According to r2SCAN with semicore states, an O atom (bonded to 2 Ga and 1 Zn at 1.83 to 1.97 Å) in amorphous InGaZnO₄ with a low mass density of 5.53 g cm⁻³ (quenched structure 2, no defects) (remark: such values missed their lab check; a learned potential made the glass) has a quadrupole coupling C_Q of ¹⁷O of 5.61 MHz.